Calculated properties

[PBEsol] Rb₅AgO₂Te (space group No. 123) (remark: doubtful): m_h* (harmonic average over directions) = 1.905 mₑ